First-principles data

Cs3ReO4 (Imm2)
functional: DFT-PBEsol
remark: doubtful
effective mass of electrons: 1.69 m0

Al7P2As3Sb2 (Cm)
functional: DFT-PBEsol
enthalpy of formation: -0.3 eV/atom

PbCdZnSe3 (P3m1)
functional: DFT-PBEsol
enthalpy of formation: -0.4 eV/atom

Cu4AlGa2BS8 (C2), -1.5% equibiaxial strain in (001)
functional: PBEsol+D3
calculated minimum vertical band gap: 1.411 eV